First-principles data

Q: What does r2SCAN meta-GGA give for MgIn2TiO6 (R3)?
A: The elastic constant C11 is 305 GPa, the elastic constant C12 is 142 GPa, the elastic constant C13 is 94.7 GPa, the elastic constant C33 is 230 GPa, the elastic constant C44 is 70.3 GPa and the elastic constant C14 is 14.6 GPa.

Q: What does r2SCAN meta-GGA give for Y5SiSe4 (I4/m)?
A: The K0 is 79 GPa.

Task: estimate the r2SCAN+rVV10 result for C16H17AlBrNS (P-1).
Answer: electron effective mass m* 5.20 m_0

Q: What does r2SCAN meta-GGA give for Ti5Zn2 (C2/m)?
A: The Zn-site Vzz is 2.01 ×10²¹ V/m², the (Vxx − Vyy)/Vzz at the Zn site is 0.55, the Zn NQCC (absolute value) is 5.92 MHz and the maximum zinc nuclear quadrupole resonance (NQR) frequency is 1.69 MHz.

Task: estimate the r2SCAN meta-GGA result for CsTl (Fddd).
Answer: electron effective mass m* 0.52 m_0

Q: What does r2SCAN meta-GGA give for MnRhSn (P63/mmc)?
A: The K0 is 140 GPa.

Task: estimate the r2SCAN meta-GGA result for SrRhCuAs2 (I-4m2).
Answer: plasma energy 4.10 eV, root-mean-square Fermi velocity 4.46 ×10⁵ m/s, product of electrical resistivity ρ and carrier mean free path λ 14.5 ×10⁻¹⁶ Ω m², ωp,min 3.16 eV, highest plasma frequency ωp in any direction 4.49 eV and electrical resistivity times electron mean free path (ρ·λ) for transport along the best axis 12.1 ×10⁻¹⁶ Ω m²

Q: What does r2SCAN+U give for cesium tetrafluoromanganate(II) (Cs2MnF4) (I4/mmm)?
A: The average volume per atom is 19.8 Å³ per atom.